{"compound": "orthorhombic BaCaMnS₃", "space_group": "Cmcm, no. 63", "method": "r²SCAN+rVV10 shifted to the HSE06 gap", "refractive index at 589 nm (along a)": 2.35, "refractive index at 589 nm (along b)": 2.28, "refractive index at 589 nm (along c)": 2.33}
{"compound": "Y3IrPd2In3", "space_group": "P-62m", "method": "r2SCAN", "mean interband ε2 from 800 to 2500 nm": 34}
{"compound": "monoclinic K₅SnSb₃", "space_group": "P2₁/c, no. 14", "method": "r²SCAN+rVV10", "electrons per atom (filled shells, K 3p)": 6.0, "band centre from the valence band top (filled shells, K 3p) [eV]": -14.69, "electrons per atom (filled shells, Sn 5s)": 1.4, "band centre from the valence band top (filled shells, Sn 5s) [eV]": -7.45, "electrons per atom (filled shells, Sn 5p)": 2.5, "electrons per atom (filled shells, Sb 5s)": 1.7}
{"compound": "tetragonal YCoRuGa₂", "space_group": "I4̄m2, no. 119", "method": "r2SCAN", "states at the Fermi level per eV per atom of its element (Y 4d)": 0.27, "states at the Fermi level per eV per atom of its element (Co 3d)": 0.69, "states at the Fermi level per eV per atom of its element (Ru 4d)": 0.39, "states at the Fermi level per eV per atom of its element (Ga 4s)": 0.012, "states at the Fermi level per eV per atom of its element (Ga 4p)": 0.23}
{"compound": "monoclinic Tl₂Pu₂HfSe₆", "space_group": "C2/m, no. 12", "method": "r²SCAN+rVV10 shifted to the HSE06 gap", "refractive index at long wavelengths": 2.61, "electronic permittivity": 6.81, "refractive index at 589 nm": 2.88, "birefringence at long wavelengths": 0.167, "birefringence at 589 nm": 0.348, "onset of direct absorption at 1 per μm [eV]": 2.29}
{"compound": "Zr3Co2Ga3", "space_group": "Cmcm", "method": "r2SCAN", "formation energy [eV per atom]": -0.51}
{"compound": "trigonal Mg₃Au", "space_group": "P3̄c1, no. 165", "method": "r2SCAN", "states at Fermi level with spin-orbit coupling [per eV per atom]": 0.27}
{"compound": "monoclinic Ti₂TaNb₈", "space_group": "C2/m, no. 12", "method": "r2SCAN", "quadrupole coupling size (Ta) [MHz]": 177, "highest NQR line (Ta) [MHz]": 36.9}